| Compound | Case | Method | Remark | Result |
|---|---|---|---|---|
| HCN adsorbed on the Si-terminated NbSi₂(101̄2) surface precovered with 3.9 Si atoms/nm² | A = 1.53 nm² | RPBE//rev-vdW-DF2 | the same calculation in rev-vdW-DF2 missed its lab check on clean surfaces; the search may have missed a lower arrangement of the layer | adsorption energy E_ads (negative = bound) -0.67 eV |
| O₂ adsorbed on the Rh(211) surface precovered with 7.5 × 10^14 O atoms/cm² | A = 1.07 nm² | rev-vdW-DF2 | this method missed its lab check on clean surfaces; an adsorbed state may be short-lived | adsorption energy E_ads (negative = bound) -1.27 eV |
| WO₂Cl₂(ads) on Si-terminated t-WSi₂(112) (I precoverage = 5.6 nm⁻²) | A = 1.24 nm² | RPBE//rev-vdW-DF2 | the same calculation in rev-vdW-DF2 missed its lab check on clean surfaces; the surface itself rearranges; the layer rearranges into a lower form than its reference; an adsorbed state may be short-lived; may include a further rebuilding of the surface | adsorption energy E_ads (negative = bound) 1.46 eV |
| CH₄ adsorption on GaN(101̄0) bearing Ga–OH and N–H terminations, one per top atom | intact molecule, surface coverage 1.01 nm^-2 | HSE06-D3//r²SCAN+rVV10 | not checked against measurements | adsorption energy (negative if bound) -0.20 eV |
| SiH₂I₂ on iPr-dad-precovered Ni/Si-terminated NiSi(111) (0.6 iPr-dad/nm²) | 1.54 nm² cell, iPr-dad: 1,4-diisopropyl-1,4-diazabutadiene | rev-vdW-DF2 | this method missed its lab check on clean surfaces; an adsorbed state may be short-lived | adsorption energy E_ads (negative = bound) -1.95 eV |
| acetic acid adsorbed on Cu(100), with half a layer of Cl in fourfold hollows (c(2×2)) | intact molecule, surface coverage 0.99 nm^-2 | rev-vdW-DF2 | not checked against measurements | adsorption energy (negative if bound) -0.26 eV |
| CO₂ adsorbed on the Ir(211) surface precovered with 9.1 × 10^14 O atoms/cm² | A = 1.09 nm² | optB88-vdW//rev-vdW-DF2 | the same calculation in rev-vdW-DF2 missed its lab check on clean surfaces; the layer has a lower arrangement that the search missed; the search may have missed a lower arrangement of the layer | adsorption energy E_ads (negative = bound) -0.30 eV |
| SiMeCl3 adsorbed on bare monoclinic HfO2(-111) | intact molecule, surface coverage 0.76 nm^-2 | RPBE-D3//r²SCAN+rVV10 | not checked against measurements; at best metastable, as a reacted form is lower in r2SCAN+rVV10 | adsorption energy (negative if bound) -0.97 eV |
| SiH3Cl adsorbed on Ru/Si-terminated CsCl-type RuSi(110) precovered with 13.4 O per nm² | 0.97 nm² cell | optB88-vdW//rev-vdW-DF2 | the same calculation in rev-vdW-DF2 missed its lab check on clean surfaces; the surface itself rearranges; the layer rearranges into a lower form than its reference; it may split as it lands; the layer has a lower arrangement that the search missed; may include a further rebuilding of the surface | adsorption energy E_ads (negative = bound) -0.43 eV |
| Si2H6 adsorbed on bare Al(111) | coverage 0.91 per nm², intact | vdW-DF2 | the same calculation in r2SCAN+rVV10 missed its lab check | adsorption energy (negative if bound) -0.29 eV |
| dicobalt hexacarbonyl tert-butylacetylene adsorbed on bare RuAl(110) | intact molecule, surface coverage 1.00 nm^-2 | rev-vdW-DF2 | the same calculation in r2SCAN+rVV10 missed its lab check; partly dissociated, with a bond stretched by over 18%; at best metastable, as a reacted form is lower in r2SCAN+rVV10 | adsorption energy (negative if bound) -5.75 eV |
| O₂ adsorbed on fluorinated wurtzite ZnO(0001), with 5.6 bridging F per nm² | intact molecule, surface coverage 0.92 nm^-2 | rev-vdW-DF2//r²SCAN+rVV10 | not checked against measurements; the slab has an unscreened polarization field | adsorption energy (negative if bound) -0.16 eV |
| Si(OEt)4 adsorbed on fluorinated rutile SnO2(110), with 4.7 terminal F and 4.7 bridging F per nm² | intact molecule, surface coverage 0.78 nm^-2 | rev-vdW-DF2//r²SCAN+rVV10 | not checked against measurements; the gap nearly closes, so it's sensitive to the cell and method; depends on the slab's thickness | adsorption energy (negative if bound) -0.86 eV |
| Zr(NMe2)4 adsorbed on Si(111), with one CH3 on each top Si atom | intact molecule, surface coverage 0.87 nm^-2 | ωB97M-V//r²SCAN+rVV10 | not checked against measurements | adsorption energy (negative if bound) -0.67 eV |
| SiH2I2 adsorbed on Si-terminated NiSi2(111) precovered with 15.6 Ni per nm² | 1.15 nm² cell | r²SCAN+rVV10//rev-vdW-DF2 | the same calculation in rev-vdW-DF2 missed its lab check on clean surfaces; an adsorbed state may be short-lived; it may split as it lands | adsorption energy E_ads (negative = bound) -3.08 eV |
| RuO₄ adsorbed on the Ru(101̄5) surface precovered with 5.9 × 10^14 Si atoms/cm² | A = 1.35 nm² | r²SCAN+rVV10//rev-vdW-DF2 | the same calculation in rev-vdW-DF2 missed its lab check on clean surfaces | adsorption energy E_ads (negative = bound) -7.56 eV |
| C₂H₄ adsorbed on the clean La₂O₃(0001) surface of the hexagonal phase | intact molecule, surface coverage 0.83 nm^-2 | r²SCAN+rVV10 | - | adsorption energy (negative if bound) -0.39 eV |
| AsH3 adsorbed on fluorinated anatase TiO2(101), with 5.2 terminal F and 5.2 bridging F per nm² | coverage 0.86 per nm², intact | HSE06-D3//r²SCAN+rVV10 | not checked against measurements | adsorption energy (negative if bound) -0.31 eV |
| adsorbed SiH₂Br₂ on ZrSi₂(021) (axes c < a < b) with Si termination | - | r²SCAN+rVV10//rev-vdW-DF2 | the same calculation in rev-vdW-DF2 missed its lab check | adsorption energy E_ads (negative = bound) -0.52 eV; reaction energy to form it from the gases HBr, SiH₄ and H₂ -2.12 eV |
| CH3 adsorbed on Si-terminated PtSi(011) (axes b < a < c) precovered with 3.8 CH3 per nm² | A = 1.58 nm² | RPBE//rev-vdW-DF2 | the same calculation in rev-vdW-DF2 missed its lab check on clean surfaces | adsorption energy E_ads (negative = bound) -2.50 eV; shift in adsorption energy vs. the clean surface (positive if weaker) 0.15 eV |
| SiMe4 adsorbed on bare GaAs(110) | intact molecule, surface coverage 0.74 nm^-2 | ωB97M-V//r²SCAN+rVV10 | the same calculation in r2SCAN+rVV10 missed its lab check | adsorption energy (negative if bound) -0.57 eV |
| adsorbed SiH₂I₂ on iPr-amd-precovered (1.3 nm⁻²) Co/Si-terminated CoSi(100) | 1.56 nm² cell, iPr-amd: N,N'-diisopropylacetamidinate | optB88-vdW//rev-vdW-DF2 | the same calculation in rev-vdW-DF2 missed its lab check on clean surfaces | adsorption energy E_ads (negative = bound) -2.09 eV |
| octafluorocyclobutane adsorbed on fluorinated β-Ga2O3(010), with 2.9 terminal F and 8.7 bridging F per nm² | intact molecule, surface coverage 0.73 nm^-2 | r²SCAN+rVV10 | not checked against measurements; the surface is metastable, as it has a lower form | adsorption energy (negative if bound) -0.72 eV |
| acetylacetone (enol) adsorbed on β-Si3N4(10-10) with 4.5 NH2 and 4.5 NH per nm² | intact molecule, surface coverage 0.76 nm^-2 | RPBE-D3//r²SCAN+rVV10 | not checked against measurements; at best metastable, as a reacted form is lower in r2SCAN+rVV10 | adsorption energy (negative if bound) -0.88 eV |